At the r2SCAN+rVV10 level, Ga$_{2}$Te$_{3}$ [#136] shows a shear modulus of 10 GPa and a Young's modulus of 28 GPa.